Computed values

compound	system	method	remark	quadrupole coupling C_Q of ¹¹⁵In [MHz]
amorphous In-Zn-O with In:Zn = 2:1	In atom (bonded to 6 O at 2.06 to 2.33 Å) (the lower in coupling of 2 such), sample 6, generated by quenching, no defect introduced	LAK on r2SCAN geometries	such values missed their lab check, which had only other elements; a learned potential made the glass	-236
amorphous In-Ga-O with In:Ga = 2:1	In atom (bonded to 6 O and 1 H; to 6 O without the defect; 2.13 Å from the defect) at interstitial H (charge -1; as H on metal; nearest metals In at 1.8 Å, In at 2.0 Å, In at 2.1 Å, Ga at 3.2 Å and In at 3.5 Å)	HSE06 on r2SCAN geometries	such values missed their lab check, which had only other elements; a learned potential made the glass; usually not the lowest form at this charge	-235
amorphous In-Zn oxide (In:Zn = 5:1)	In atom (bonded to 6 O at 2.09 to 2.33 Å), defect-free, quenched sample 6	LAK on r2SCAN geometries	such values missed their lab check, which had only other elements; a learned potential made the glass; the sign means little, as η is near 1	179
amorphous In-Ga-Zn oxide (In:Ga:Zn = 3:1:1)	In atom (bonded to 6 O at 2.10 to 2.34 Å), defect-free, quenched sample 6	r2SCAN with semicore states	such values missed their lab check, which had only other elements; a learned potential made the glass	189
In2O3 in the amorphous state	In atom (bonded to 5 O; to 6 O without the defect; 2.62 Å from the defect) at an O vacancy with one H 2.6 Å away (charge -1; as H on metal; the missing O was bonded to 4 In; the metals nearest to the vacant site are In at 1.8 Å, In at 2.1 Å, In at 2.3 Å, In at 3.0 Å and In at 3.9 Å)	HSE06 on r2SCAN geometries	such values missed their lab check, which had only other elements; a learned potential made the glass; it may ionize in a larger cell; metals trap two of the electrons, and in HSE06 such forms are almost never as stable as charge +1	308